Compound & Symmetry & System & Functional & Remark & Result \\
\hline
tetragonal Au$_{4}$Ag$_{3}$Al intermetallic & P4/mmm & (110) facet, 4.2-Å-thick slab & r2SCAN & - & nearest-neighbor distance averaged over all atoms 2.748 Å; z$_{max}$ − z$_{min}$ of the slab's atomic positions 2.407 Å; minimum distance between any two atoms 2.600 Å \\
rhombohedral FeNi$_{6}$ intermetallic & R$\bar{3}$ & - & EAM (force field) & - & bulk modulus B$_{0}$ 206 GPa \\
Ti3WZn2 & P4/mmm & Ga substituting for Zn, 1 in 8 & LDA & - & DOS near E$_{F}$ (about ±0.4 eV) 0.871 states/eV per atom \\
monoclinic strontium aluminum bismuth oxide Sr$_{2}$AlBiO$_{6}$ & P2$_{1}$/c & neutral O vacancy (site 3 of 3), 40-atom cell, μ$_{i}$ = μ$_{i}$(pure element) & PBEsol+D3 & doubtful: it includes the strain energy of another functional's geometry & formation energy E$_{f}$ 1.8 eV \\
MnB & Cmcm & C substituting for B, 25% C & PBEsol+DMFT & - & largest paramagnetic-state d-shell local moment at long times 1.173 μ_B; largest equal-time local magnetic moment of any d shell 2.192 μ_B \\
tetragonal CrPd$_{14}$Ga intermetallic & P4/mmm & neutral Pd vacancy (site 3 of 5), 32-atom cell, μ$_{i}$ = μ$_{i}$(pure element) & r2SCAN+rVV10 & - & formation energy E$_{f}$ 1.6 eV \\
hexagonal Pt$_{2}$Pd$_{7}$ intermetallic & P$\bar{6}$2m & (10$\bar{1}$0) facet, 6.6-Å-thick slab & r2SCAN+SOC & - & work function 5.4 eV \\
Ru & Fm-3m & Pd substituting for Ru, 1 in 27 & r2SCAN+rVV10 & - & substitution energy E$_{sub}$ 0.2 eV \\
Ti2PtNiAl2 & P-6m2 & neutral Al-on-Pt antisite, 36-atom cell, from the pure elements & PBEsol & doubtful & formation energy E$_{f}$ 1.9 eV \\
MgNbGa2 & P4/mmm & neutral Nb vacancy, 32-atom cell, from the pure elements & PET-OMat-S (machine-learned potential) & - & formation energy E$_{f}$ 0.0 eV \\
BeCdSSe & P3m1 & - & PET-OMAD-S (machine-learned potential) & - & formation energy from the elements -0.6 eV/atom \\
hexagonal LaRh$_{3}$Ga$_{2}$ intermetallic & P6/mmm & Ca substituting for La, 1 out of 6 & r2SCAN+SOC & - & DOS near E$_{F}$ (about ±0.4 eV) 0.486 states/eV per atom \\
trigonal TiSi$_{3}$C$_{4}$ & P3m1 & Ta substituting for Ti (site 2 of 2), 25% Ta-doped & r2SCAN & - & lattice constant a 3.130 Å; c 20.88 Å; avg. dopant–NN distance (4 neighbors) 2.046 Å; ΔV/V (per-atom volumes) 0.769 % \\
trigonal cobalt aluminum silicide Co$_{2}$AlSi$_{2}$ & P$\bar{3}$m1 & Ga substituting for Co, 1 out of 12 & r2SCAN & - & DOS near E$_{F}$ (about ±0.4 eV) 0.217 states/eV per atom \\
orthorhombic cesium gallium phosphide CsGaP & Immm & - & PBEsol & - & formation energy from the elements -0.4 eV/atom \\
W4Rh5Zn & P4/mmm & (110) surface, 5.8 Å film & HSE06 & - & calculated bandgap 0.0 eV \\
K3F2Br & Immm & (100) surface, 10.7 Å film & PBEsol & - & electron affinity 1.3 eV \\
tetragonal manganese iron fluoride MnFe$_{2}$F$_{8}$ & I$\bar{4}$2m & (101) facet, 4.3-Å-thick slab & r2SCAN & not the ground state & ionisation energy 7.3 eV \\
tetragonal NiPt intermetallic & I4$_{1}$/amd & (001) facet, 5.7-Å-thick slab & r2SCAN & - & magnetization M 0.7 μB per atom \\
tetragonal Ca$_{3}$Pd$_{2}$ intermetallic & P4/mbm & neutral Pd vacancy, supercell size: 30 atoms & r2SCAN & - & average outward displacement of the defect's nearest neighbors 0.063 Å; largest displacement magnitude among host-lattice atoms 0.117 Å \\
orthorhombic ZrNbTa$_{2}$SiGe & Imm2 & - & GAM & - & average volume per atom 17 Å³ per atom \\
chalcopyrite CdGeP$_{2}$ & - & Nb substituting for Ge, 1 out of 8 & PBEsol & - & substitution energy E$_{sub}$ 0.5 eV \\
monoclinic MgCu$_{9}$Sn$_{2}$ intermetallic & C2/m & - & HSE03 & - & DOS near E$_{F}$ (about ±0.4 eV) 0.277 states/eV per atom \\
rhombohedral NaLiCaMgBr$_{6}$ & R3 & - & HSE06 & - & m$_{e}$* 0.33 mₑ \\